{"formula": "SiGe (F-43m) with Se on 1.56% of the Ge sites (3.7×10²⁰ cm⁻³)", "case": "ordered alloy, periodic array of neutral dopants, at the undoped r2SCAN lattice, no spin-orbit coupling", "xc": "r²SCAN", "remark": "not checked against measurements; its carriers are neither clearly free nor bound; the conduction band edge is ill-defined", "doping-induced shift of the lowest level of the split conduction band edge [eV]": -0.187, "spectral weight carried by the lowest level arising from the conduction-band-edge splitting [%]": 50, "change in energy on doping of the second-lowest level arising from the conduction band edge splitting [eV]": 0.046, "spectral weight of the first excited sublevel of the split conduction band minimum (CBM) [%]": 25, "doping-induced shift of the third-lowest sublevel of the split conduction band edge [eV]": 0.199, "w_3 of the split conduction band minimum [%]": 24}
{"formula": "F-doped 2H-MoSe2 (P63/mmc, 6.25% of Se sites substituted, 2.0×10²¹ cm⁻³)", "case": "3D bulk layered phase, charge-neutral ordered dopants, undoped r2SCAN+rVV10 cell, dopant site with only a mirror plane (m), no spin-orbit", "xc": "HSE06 on r2SCAN+rVV10 geometries", "remark": "not checked against measurements; another form is close in energy, and other methods may prefer it; the conduction band edge is ill-defined", "shift of the lowest majority-spin component of the split CBM relative to the undoped CBM [eV]": -0.078, "majority-spin spectral weight of the lowest CBM sublevel [%]": 28, "dopant-induced energy shift of the second-lowest level arising from conduction-band-edge splitting in the majority-spin channel [eV]": 0.000, "share of spectral weight in the second-lowest sublevel of the split CBM, majority spin [%]": 19, "ΔE on doping of the third-lowest level into which the CB edge splits, majority spin [eV]": 0.111, "w_3 of the split conduction band minimum (majority spin) [%]": 18}